r2SCAN-L gives Zn2SiO4-V (Imma, #74) a calculated maximum gap around the Fermi energy of 2.605 eV and a calculated HOMO-LUMO energy gap ΔE_HL of 2.605 eV. Experimentally, Zn2SiO4 (willemite, R-3) has a band gap of 5.4 eV.
r2SCAN meta-GGA predicts that InAl2As3 (Pmn21) has an a of 4.108 Å, a unit-cell edge length b of 12.38 Å and a lattice parameter c of 5.804 Å.
HSE06 hybrid DFT predicts that SrGeF6 (Immm, #71) has a calculated E_g of 8.7 eV.
HSE06 hybrid DFT predicts that Rb2HfCl6 (0001) (R-3, #148) (film thickness 11.6 Å) has an electron affinity of 2.3 eV.
GGA-PBEsol gives Au4Al (010) (Cmmm, #65) (film thickness 9.7 Å) a specific surface energy of 1.1 J m-2.
r2SCAN meta-GGA predicts that a neutral Mg-on-Sr antisite defect (Mg_{Sr}) (14-fold site) in Sr3Mg4Au4 (Immm, #71) (supercell of 33 atoms) has a near-Fermi-level density of states (DOS, window half-width ≈ 0.4 eV) of 0.448 states/eV per atom.
PET-MAD-S 1.6 (machine-learned potential) predicts that Y4Ir2Pd (R-3m, #166) has a softest optical mode frequency at q = 0 (negative if unstable) of 70.98 cm^-1.
HISS predicts that a neutral Sn vacancy (V_{Sn}) in Yb2SnGe2 (P4/mbm, #127) (supercell of 30 atoms) (remark: doubtful) has a near-Fermi-level density of states (DOS, window half-width ≈ 0.4 eV) of 0.330 states/eV per atom.